Simulation summary

[harmonic transition-state theory on r²SCAN+rVV10//rev-vdW-DF2] RuH₂(PF₃)₂(a) → RuH₂(PF₃)(a) + PF₃(a) at the Al-terminated RuAl(100) surface (remark: the same calculation in rev-vdW-DF2 missed its lab check on barriers; an adsorbate has partly split): log10 k_b (s⁻¹ per site, unit coverages) at 300 °C = 1.6
[harmonic transition-state theory on optB88-vdW//rev-vdW-DF2] C-Si bond scission in adsorbed SiC to give C* + Si* on Al/Sc-terminated Al₃Sc(111) (remark: the same calculation in rev-vdW-DF2 missed its lab check on barriers; an adsorbed atom has sunk below the surface): log10 k_b (s⁻¹ per site, unit coverages) at 300 °C = 0.0
[harmonic transition-state theory on RPBE//rev-vdW-DF2] reaction Si2Cl6* → SiCl2SiCl3* + Cl* on Si-terminated CoSi2(111) precovered with 2.0 Co(Cp) per nm², 1.49 nm² cell (remark: the barrier may be too low, as DFT didn't follow the whole path): log10 k_b (s⁻¹ per site, unit coverages) at 300 °C = 3.9, log10(reaction probability per collision from the gas) at 300 °C, site blocking by the layer ignored = -16.1
[harmonic transition-state theory on rev-vdW-DF2] the reaction SiBrN(CH3)2* → N(CH3)2* + SiBr* on Si-terminated tetragonal MoSi2(112) (remark: this method missed its lab check on barriers; the surface itself rearranges): log10 k_b (s⁻¹ per site, unit coverages) at 300 °C = 11.0
[harmonic transition-state theory on RPBE//rev-vdW-DF2] reaction Ir(MeCp)(cod)* → Ir(cyclo[C(CH2)CHCHCHCH])(cod)* + H* on Ir(111), cod: 1,5-cyclooctadiene: log10 k_b (s⁻¹ per site, unit coverages) at 300 °C = -3.7, log10 of the reactive uptake coefficient per gas-surface collision at T = 300 °C = -13.9
[harmonic transition-state theory on rev-vdW-DF2] reaction NH3* + Cl* → NH2* + HCl* on Ni/Si-terminated NiSi(010) (axes b < a < c) (remark: this method missed its lab check on barriers): log10 k_b (s⁻¹ per site, unit coverages) at 300 °C = 12.5
[harmonic transition-state theory on optB88-vdW//rev-vdW-DF2] the reaction WCl5* → WCl4* + Cl* on Si-terminated tetragonal WSi2(112) precovered with 14.5 Si per nm², 1.24 nm² cell (remark: the same calculation in rev-vdW-DF2 missed its lab check on clean surfaces' barriers; the surface itself rearranges; an adsorbed state may be short-lived; the search may have missed a lower arrangement of the layer): log10 k_b (s⁻¹ per site, unit coverages) at 300 °C = 1.7
[harmonic transition-state theory on r²SCAN+rVV10//rev-vdW-DF2] the reaction SiF2I* → SiF2* + I* on Ni-terminated δ-Ni2Si(100) (axes b < a < c) (remark: the same calculation in rev-vdW-DF2 missed its lab check on barriers): log10 k_b (s⁻¹ per site, unit coverages) at 300 °C = 8.7